compound; symmetry; system; theory; electron affinity (EA) [eV]; expt.
Al2InSb3; P3m1; (11-20) face, 9.0 Å thick film; DFT-r2SCAN; 4.0; -
SnS; Pnma; (010) face, 8.0 Å thick film; MS2; 4.0; SnS (Pnma): electron affinity 3.65 eV (single crystal, 300 K, XPS and IPES)